First-principles data

Calculations on gaseous Ru(C18H24) (C18H24 has SMILES CC(C)C(c1ccc[cH-]1)C([c-]1cccc1)C(C)C) (from the crystal with space group P21, 2 formula units per primitive cell) with rev-vdW-DF2 yield a net dipole moment of 1.36 D and a Ru-C bond length (avg.) of 2.174 Å.